DFT results

## splitting of chemisorbed SiFI₃ into adsorbed SiI₃ and a fluorine adatom on Si-terminated MoSi₂(112) with the tetragonal structure
r²SCAN+rVV10//rev-vdW-DF2 results
remark: the same calculation in rev-vdW-DF2 missed its lab check; an adsorbate has partly split; the path may rise further; a lower path, on which other bonds change too, may exist; the barrier may be far too high, as the path may not begin at the reactant's lowest pose; only an estimate, as no saddle converged
activation barrier from the adsorbed reactant: 1.89 eV

## loss of one F atom from adsorbed Ti(NH₂)F₄ to the N/Ti-terminated TiN(100) surface, leaving Ti(NH₂)F₃* and F*
optB88-vdW//rev-vdW-DF2 results
remark: the same calculation in rev-vdW-DF2 missed its lab check
activation barrier from the adsorbed reactant: 1.34 eV

## reaction Ru(tmm)(CO)3* → Ru(CO)3* + tmm* on Ru(0001) precovered with 7.5 NH per nm², 1.59 nm² cell, tmm: trimethylenemethane
r²SCAN+rVV10//rev-vdW-DF2 results
remark: the same calculation in rev-vdW-DF2 missed its lab check on clean surfaces' barriers; the barrier may be too high, as the path starts above the reactants' lowest state; DFT didn't follow the whole path
activation barrier from the adsorbed reactant: 1.78 eV
energy of the transition state relative to the gas-phase reactant: -1.53 eV

## on-surface decomposition Al(CH₃CH(CH₂)CH₃)* → Al* + CH₃CH(CH₂)CH₃* over Al/Co-terminated CoAl(110)
rev-vdW-DF2 results
remark: this method missed its lab check
activation barrier from the adsorbed reactant: 1.30 eV

## the reaction Ru(C2H5)F4* → Ru(C2H4)F4* + H* on Al-terminated RuAl(100)
r²SCAN+rVV10//rev-vdW-DF2 results
remark: the same calculation in rev-vdW-DF2 missed its lab check
activation barrier from the adsorbed reactant: 2.31 eV

## MoF dissociation step (MoF(a) → Mo(a) + F(a)) on Mo(110) with an existing carbon adlayer of 8.9 atoms/nm², surface cell area 1.12 nm²
optB88-vdW//rev-vdW-DF2 results
remark: the same calculation in rev-vdW-DF2 missed its lab check on clean surfaces' barriers; the surface itself rearranges; the layer rearranges into a higher form than its reference, and a lower one may exist; the layer has a lower arrangement that the search missed; the barrier may be too high, as the path starts above the reactants' lowest state; may include a further rebuilding of the surface; the barrier may be too low, as DFT didn't follow the whole path
activation barrier from the adsorbed reactant: 0.90 eV

## elementary step Ta(C₂H₅)Cl₄* + * → TaCl₄* + C₂H₅* on Al-terminated Al₃Ta(110)
rev-vdW-DF2 results
remark: this method missed its lab check
activation barrier from the adsorbed reactant: 0.40 eV

## the reaction SiHN(C(CH3)(NCH3))(CH3)* → Me-amd* + SiH* on Ni/Si-terminated NiSi(111), Me-amd: N,N'-dimethylacetamidinate
r²SCAN+rVV10//rev-vdW-DF2 results
remark: the same calculation in rev-vdW-DF2 missed its lab check; the surface itself rearranges; the saddle has no imaginary mode on a rigid slab
activation barrier from the adsorbed reactant: 0.23 eV